DFT results

Task: estimate the PBE+D3 result for monoclinic ZnSn2O3 (P2_1/m) (remark: doubtful).
Answer: hole conductivity effective mass (directional harmonic mean) 1.115 m_0

Task: estimate the DFT-LDA result for P_S (next to 2 Cd and 2 Hg) in orthorhombic HgCd3S2Se2 (Pmm2) (1/8 substitution) (remark: doubtful: it includes the strain energy of another functional's geometry).
Answer: substitution energy 1.82 eV

Q: What does DFT (PBE) give for a neutral Ti vacancy in TiNbSiGe (Cm) (32-atom cell)?
A: The average DOS within approximately ±0.4 eV of the Fermi level is 0.521 states/eV per atom.

Q: What does DFT (PBE) give for Sn3GeTe4 (R3m) (remark: doubtful: it includes the strain energy of another functional's geometry)?
A: The formation enthalpy is -0.21 eV/atom.